Simulation summary

At the r²SCAN shifted to the HSE06 gap level, vimsite (CaB2O2(OH)4) shows an absorption threshold for vertical transitions at α = 1 μm⁻¹ of 8.03 eV, a calculated absorption threshold measured from the band-gap energy of 0.43 eV, an absorption threshold for vertical transitions at α = 10 μm⁻¹ of 8.66 eV, a direct absorption coefficient at 589 nm of 0.00 per μm and an ideal solar cell efficiency for a 0.5 μm thick absorber with direct absorption only of 0.0 %.

According to r²SCAN, HfNiAs2 (space group P4/nmm, #129) (remark: metallic, and in good metals electrons carry most of the heat) has a Pugh's ratio B/G of 2.35, a compressional wave velocity of 4.74 km s⁻¹, a sound velocity vT (shear mode) of 2.47 km s⁻¹, a Debye sound velocity vD of 2.76 km s⁻¹, a TD of 327 K and a minimum lattice thermal conductivity κ_min of 0.85 W/m-K.

According to HSE06, Na2Hg(HF2)F4 (space group Pnnm, #58) has a calculated band gap of 2.3 eV.

At the r²SCAN+rVV10 level, La6SbP2S3 (space group C2/m, #12) shows a DOS at the Fermi level of 0.37 per eV per atom.

At the r²SCAN+U level, CsCoF3 (space group C2/m, #12) shows a 46 component of the elastic stiffness tensor in Voigt notation of 0.6 GPa.

At the r²SCAN level, Mg2ZrIn4 (space group I4/mmm, #139) shows a first-neighbor distance r(Mg–In) of 3.07 Å and a first-neighbor distance r(Zr–In) of 3.07 Å.

According to r²SCAN, SrNb2F11 (space group Ibam) has a D_calc of 3.73 g/cm³.

According to r²SCAN+rVV10, YbBr3 (space group R-3, #148) has a first-neighbor distance r(Yb–Br) of 2.76 Å.